DFT results

When rhombohedral Ni2FeRhO6 in #146 is calculated with r²SCAN+U, the Pugh's ratio B/G is 2.36, the longitudinal acoustic velocity is 7.12 km/s, the v_t is 3.70 km/s, the average sound speed v_avg is 4.14 km/s, the Debye temperature θ_D is 574 K and the κ_ph,min is 1.7 W/m·K.

We ran r2SCAN on trigonal Ta3Cr8In in #156 (remark: metallic, and in good metals electrons carry most of the heat) and found that its Pugh's ratio B/G is 2.64, its longitudinal acoustic velocity is 5.77 km/s, its v_t is 2.90 km/s, its average sound speed v_avg is 3.25 km/s, its Debye temperature θ_D is 404 K and its κ_ph,min is 1.1 W/m·K.

When triclinic La6OsI10 in #2 is calculated with r²SCAN+rVV10, the Pugh's ratio B/G is 1.76, the longitudinal acoustic velocity is 2.36 km/s, the v_t is 1.34 km/s, the average sound speed v_avg is 1.49 km/s, the Debye temperature θ_D is 128 K and the κ_ph,min is 0.23 W/m·K.

We ran r²SCAN+rVV10 on tetragonal Sr2Ag4BiSb3 in #115 (remark: metallic, and in good metals electrons carry most of the heat) and found that its Pugh's ratio B/G is 3.06, its longitudinal acoustic velocity is 3.38 km/s, its v_t is 1.62 km/s, its average sound speed v_avg is 1.82 km/s, its Debye temperature θ_D is 182 K and its κ_ph,min is 0.42 W/m·K.

When monoclinic SrAgAu in #12 is calculated with r2SCAN (remark: metallic, and in good metals electrons carry most of the heat), the Pugh's ratio B/G is 2.76, the longitudinal acoustic velocity is 3.08 km/s, the v_t is 1.52 km/s, the average sound speed v_avg is 1.71 km/s, the Debye temperature θ_D is 174 K and the κ_ph,min is 0.40 W/m·K.

We ran r²SCAN+U on monoclinic MnP4O12 in #4 and found that its Pugh's ratio B/G is 1.18, its longitudinal acoustic velocity is 5.20 km/s, its v_t is 3.28 km/s, its average sound speed v_avg is 3.61 km/s, its Debye temperature θ_D is 447 K and its κ_ph,min is 1.1 W/m·K.

When tetragonal Y2RuIr3Si4 in #115 is calculated with r2SCAN (remark: metallic, and in good metals electrons carry most of the heat), the Pugh's ratio B/G is 3.22, the longitudinal acoustic velocity is 5.24 km/s, the v_t is 2.46 km/s, the average sound speed v_avg is 2.77 km/s, the Debye temperature θ_D is 323 K and the κ_ph,min is 0.87 W/m·K.

When monoclinic Mg2Pd4Al3 in #12 is calculated with r2SCAN (remark: metallic, and in good metals electrons carry most of the heat), the Pugh's ratio B/G is 2.47, the longitudinal acoustic velocity is 5.07 km/s, the v_t is 2.60 km/s, the average sound speed v_avg is 2.91 km/s, the Debye temperature θ_D is 347 K and the κ_ph,min is 0.92 W/m·K.